{"compound": "Sn3Ag2Ca", "space_group": "Immm", "method": "DFT-r2SCAN", "interband imaginary permittivity ε″ at 0.5 eV": 128, "interband imaginary permittivity ε″ at 0.75 eV": 67, "interband imaginary permittivity ε″ at 1 eV": 49, "interband imaginary permittivity ε″ at 1.25 eV": 36, "interband imaginary permittivity ε″ at 1.5 eV": 30, "interband imaginary permittivity ε″ at 2 eV": 17}
{"compound": "AgZrSc2O", "space_group": "P4/mmm", "method": "DFT-r2SCAN", "interband imaginary permittivity ε″ at 3 eV": 7.4, "interband imaginary permittivity ε″ at 5 eV": 8.0}
{"compound": "PaMnKO5", "space_group": "C2/c", "method": "r2SCAN+U", "m_e* (20° from a*) [m_e]": 2.0, "electron effective mass along the b axis [m_e]": 8.8, "electron effective mass m_e* at 20° from c [m_e]": 11}
{"compound": "MoBi2O6", "space_group": "Pbca", "method": "DFT-r2SCAN", "Bader partial charge averaged over Bi sites [e]": 2.01, "Bader partial charge averaged over Mo sites [e]": 2.89, "Bader partial charge averaged over O sites [e]": -1.15}